Calculated properties

Calculations on the etch step (*N)SiF3 + HF(g) → *NH + SiF4(g) (HF breaking the last Si-N back bond, with a neighbouring group of the surface as the proton's relay; once the site has reacted with 2 HF) on β-Si3N4(0001) with surface group densities of 6.0 nm⁻² for OH and 6.0 nm⁻² for NH (1.50 nm² surface cell) with HSE06-D3(BJ)//r²SCAN+rVV10 (remark: not checked against measurements; a better way to the gas may need less; the surface is metastable, as it has a lower form) yield a desorption energy of the gas-phase product of 0.39 eV.
With HSE06-D3(BJ)//r²SCAN+rVV10 with a ωB97M-V cluster correction, we obtain for the etch step (*O)2SiF2 + HF(g) + HF(g) → (*O)SiF3 + *OH + HF(g) (HF breaking the Si-O back bond, with a second HF as the proton's relay; once the site has reacted with 2 HF) on α-quartz SiO2(0001) (bare, siloxane-bridged surface, no silanols) (1.44 nm² surface cell) (remark: not checked against measurements; a better way to the gas may need less) a desorption energy of the gas-phase product of 0.33 eV.